Calculations on monoclinic Y2ScAlGa4N8 in C2/m with rev-vdW-DF2 (remark: doubtful: it includes the strain energy of another functional's geometry) yield an YScGa2N4–YAlGa2N4 mixing energy (R-3m endmembers as reference) of -0.825 meV/atom.